Computed values

We ran r²SCAN+rVV10 with HSE06 band edges on a film of tetragonal Sr₂TiO₄(001) on tetragonal SnO(001) and found that its valence band lineup (Sr₂TiO₄ measured from SnO) is -0.577 eV and its conduction band lineup (Sr₂TiO₄ measured from SnO) is 2.72 eV.
When tetragonal Pd₄Se(001) on top of rhombohedral BaTiF₆(10-10) is calculated with r²SCAN+rVV10 (remark: this method failed a lab check: work of separation), the work per unit area to separate the interface into two free surfaces is 0.451 J/m2.
We ran r²SCAN+rVV10 on anti-ThCr2Si2-type Gd₂BiO₂(101) on top of orthorhombic TiSi(110) and found that its work per unit area to separate the interface into two free surfaces is 1.38 J/m2, its minimum atom–atom distance between film and substrate is 1.88 Å and its ΔΦ (Gd₂BiO₂ relative to TiSi) is -2.17 eV.
When rhombohedral PdCoO₂(01-12) on top of cubic NaCl(110), fit 3 is calculated with r²SCAN+rVV10, the minimum atom–atom distance between film and substrate is 2.36 Å and the interfacial dipole shift is 0.901 eV.
We ran HSE06 with spin–orbit coupling on In0.4375Ga0.5625As/In0.4375Al0.5625P on GaAs(001) and found that its conduction band lineup (In₀.₄₃₇₅Al₀.₅₆₂₅P measured from In₀.₄₃₇₅Ga₀.₅₆₂₅As) is 0.436 eV, its valence band lineup (In₀.₄₃₇₅Ga₀.₅₆₂₅As measured from In₀.₄₃₇₅Al₀.₅₆₂₅P) is 0.956 eV, its calculated E_g(In₀.₄₃₇₅Ga₀.₅₆₂₅As) is 0.784 eV and its calculated E_g(In₀.₄₃₇₅Al₀.₅₆₂₅P) is 2.18 eV.
When face-centered cubic Pt(110) on top of orthorhombic BaCl₂(001) is calculated with r²SCAN+rVV10, the minimum atom–atom distance between film and substrate is 2.39 Å and the interfacial dipole shift is 1.63 eV.
When a film of a-LaPO₄ on 4H-SiC is calculated with r²SCAN with hybrid band edges (remark: a learned potential made the glass; this method failed a lab check: barrier for electrons), the conduction band discontinuity (barrier for electrons) is 2.46 eV.
When rhombohedral MgCN₂(01-12) on top of trigonal GeO₂(10-10) is calculated with r²SCAN+rVV10, the minimum atom–atom distance between film and substrate is 1.87 Å and the interfacial dipole shift is -1.73 eV.
We ran HSE06 with spin–orbit coupling on GaAs0.125Sb0.875/AlAs on In0.425Ga0.575As(110) and found that its conduction band lineup (AlAs measured from GaAs₀.₁₂₅Sb₀.₈₇₅) is 0.0866 eV, its valence band lineup (GaAs₀.₁₂₅Sb₀.₈₇₅ measured from AlAs) is 1.38 eV, its calculated E_g(GaAs₀.₁₂₅Sb₀.₈₇₅) is 0.378 eV and its calculated E_g(AlAs) is 1.85 eV.
When cubic LaTe(100) deposited on B1 LiF(100) is calculated with r²SCAN+rVV10 with HSE06 band edges (remark: this method failed a lab check: a barrier's change between two metals on one substrate), the Schottky barrier to the conduction band is 5.03 eV and the Schottky barrier to the valence band is 6.82 eV.
When a film of orthorhombic SrV₂O₆(001) on trigonal GeO₂(10-11) is calculated with r²SCAN+rVV10 with HSE06 band edges, the valence band lineup (SrV₂O₆ measured from GeO₂) is 0.876 eV and the conduction band lineup (SrV₂O₆ measured from GeO₂) is -0.351 eV.
When cubic RbBr(100) on top of cubic BaTe(100), fit 2 is calculated with r²SCAN+rVV10, the work per unit area to separate the interface into two free surfaces is 0.213 J/m2, the minimum atom–atom distance between film and substrate is 3.70 Å and the interfacial dipole shift is -0.460 eV.
We ran r²SCAN+rVV10 on orthorhombic perovskite NaMgF₃(010) on top of rhombohedral La₄Ti₃O₁₂(10-14) and found that its work per unit area to separate the interface into two free surfaces is 1.06 J/m2, its minimum atom–atom distance between film and substrate is 1.93 Å and its interfacial dipole shift is -0.299 eV.
When orthorhombic MoO₃(100) on top of monoclinic V₂O₅(001) is calculated with r²SCAN+rVV10, the work per unit area to separate the interface into two free surfaces is 0.178 J/m2, the minimum atom–atom distance between film and substrate is 2.59 Å and the interfacial dipole shift is 0.0642 eV.
We ran HSE06 with spin–orbit coupling on In₀.₅₆₂₅Ga₀.₄₃₇₅As₀.₀₆₂₅Sb₀.₉₃₇₅/AlAs₁₋ₓSbₓ (x = 0.6875), pseudomorphic on In₀.₁₂₅Al₀.₈₇₅Sb(001) and found that its conduction band lineup (AlAs₀.₃₁₂₅Sb₀.₆₈₇₅ measured from In₀.₅₆₂₅Ga₀.₄₃₇₅As₀.₀₆₂₅Sb₀.₉₃₇₅) is 0.497 eV, its valence band lineup (In₀.₅₆₂₅Ga₀.₄₃₇₅As₀.₀₆₂₅Sb₀.₉₃₇₅ measured from AlAs₀.₃₁₂₅Sb₀.₆₈₇₅) is 0.504 eV, its calculated E_g(In₀.₅₆₂₅Ga₀.₄₃₇₅As₀.₀₆₂₅Sb₀.₉₃₇₅) is 0.190 eV and its calculated E_g(AlAs₀.₃₁₂₅Sb₀.₆₈₇₅) is 1.19 eV.
When Fm-3m Xe(100) on Pa-3 RuTe2(100) is calculated with r²SCAN+rVV10, the work per unit area to separate the interface into two free surfaces is 0.241 J/m2, the minimum atom–atom distance between film and substrate is 3.44 Å and the interfacial dipole shift is -0.705 eV.
When monolayer BiOBr stacked on monolayer SiH is calculated with r²SCAN+rVV10, the binding energy per unit area is 7.67 meV/Å^2, the interlayer separation is 2.77 Å and the dipole-induced potential step at the interface is -0.152 eV.
We ran r²SCAN+rVV10 on monolayer ZrS₂ stacked on monolayer ZrSeS and found that its binding energy per unit area is 13.5 meV/Å^2, its interlayer separation is 3.30 Å and its dipole-induced potential step at the interface is 0.00902 eV.
We ran r²SCAN+rVV10 with HSE06 band edges on a film of cubic SrCl₂(110) on cubic CaO(100) and found that its valence band lineup (SrCl₂ measured from CaO) is -1.36 eV and its conduction band lineup (SrCl₂ measured from CaO) is -0.0212 eV.
When rhombohedral PdCoO₂(0001) on top of tetragonal WSi₂(101), fit 2 is calculated with r²SCAN+rVV10, the work per unit area to separate the interface into two free surfaces is 5.10 J/m2, the minimum atom–atom distance between film and substrate is 2.15 Å and the ΔΦ (PdCoO₂ relative to WSi₂) is -0.610 eV.
When D03 LaMg₃(110) deposited on cubic BaF₂(110) is calculated with r²SCAN+rVV10 with HSE06 band edges (remark: this method failed a lab check: a barrier's change between two metals on one substrate), the Schottky barrier to the conduction band is 1.38 eV and the Schottky barrier to the valence band is 7.45 eV.
When cubic KZnF₃(100) on top of tetragonal MgF₂(100) is calculated with r²SCAN+rVV10, the work per unit area to separate the interface into two free surfaces is 0.821 J/m2, the minimum atom–atom distance between film and substrate is 1.88 Å and the interfacial dipole shift is -1.24 eV.
When hexagonal WC(10-10) on top of inverse perovskite Ti₃InN(110), fit 2 is calculated with r²SCAN+rVV10, the work per unit area to separate the interface into two free surfaces is 5.29 J/m2, the minimum atom–atom distance between film and substrate is 2.07 Å and the ΔΦ (WC relative to Ti₃InN) is 2.01 eV.
When cubic Rb₂SnCl₆(100) on top of tetragonal K₂PdCl₄(001) is calculated with r²SCAN+rVV10, the work per unit area to separate the interface into two free surfaces is 0.574 J/m2, the minimum atom–atom distance between film and substrate is 3.32 Å and the interfacial dipole shift is 0.511 eV.
When In0.25Ga0.75As0.3125Sb0.6875/AlAs0.1875Sb0.8125 on InAs(001) is calculated with HSE06 with spin–orbit coupling, the conduction band lineup (AlAs₀.₁₈₇₅Sb₀.₈₁₂₅ measured from In₀.₂₅Ga₀.₇₅As₀.₃₁₂₅Sb₀.₆₈₇₅) is 0.703 eV, the valence band lineup (In₀.₂₅Ga₀.₇₅As₀.₃₁₂₅Sb₀.₆₈₇₅ measured from AlAs₀.₁₈₇₅Sb₀.₈₁₂₅) is 0.433 eV, the calculated E_g(In₀.₂₅Ga₀.₇₅As₀.₃₁₂₅Sb₀.₆₈₇₅) is 0.336 eV and the calculated E_g(AlAs₀.₁₈₇₅Sb₀.₈₁₂₅) is 1.47 eV.
When hexagonal Ti₂GaC(0001) on top of orthorhombic AlGaN₂(010) [wurtzite (10-10)] is calculated with r²SCAN+rVV10 (remark: this method failed a lab check: work of separation), the work per unit area to separate the interface into two free surfaces is 4.10 J/m2.
We ran HSE06 with spin–orbit coupling on MgS₁₋ₓTeₓ (x = 0.75)/MgSe₁₋ₓTeₓ (x = 0.375), pseudomorphic on GaSb(110) and found that its conduction band lineup (MgSe₀.₆₂₅Te₀.₃₇₅ measured from MgS₀.₂₅Te₀.₇₅) is -0.241 eV, its valence band lineup (MgS₀.₂₅Te₀.₇₅ measured from MgSe₀.₆₂₅Te₀.₃₇₅) is 0.302 eV, its calculated E_g(MgS₀.₂₅Te₀.₇₅) is 2.78 eV and its calculated E_g(MgSe₀.₆₂₅Te₀.₃₇₅) is 2.84 eV.
When MgCu2-type YPt₂(110) on top of cubic GaSb(110) is calculated with r²SCAN+rVV10 (remark: this method failed a lab check: work of separation), the work per unit area to separate the interface into two free surfaces is 1.98 J/m2.
We ran r²SCAN+rVV10 with HSE06 band edges on a Ti(0001) contact to single-layer Sb₂Te₃ (remark: the sheet didn't stay whole; this method failed a lab check: a barrier's change between two contacts, against spectra) and found that its Schottky barrier to the conduction band is -0.132 eV and its Schottky barrier to the valence band is 0.866 eV.
We ran r²SCAN+rVV10 with HSE06 band edges on cubic RhSi(100) deposited on cubic SrS(100) (remark: this method failed a lab check: a barrier's change between two metals on one substrate) and found that its Schottky barrier to the conduction band is 1.28 eV and its Schottky barrier to the valence band is 2.14 eV.
We ran r²SCAN on NiCuAl₃ (P2/m) and found that its energy liberated by reaction with solid Al is 0.02 eV per Al atom and its mass of Al taken up in step 1 relative to initial sample mass is 26.6 %.
When monolayer ZrSSe stacked on monolayer WS₂ is calculated with r²SCAN+rVV10 with HSE06 band edges, the conduction band lineup (ZrSSe measured from WS₂) is -1.11 eV.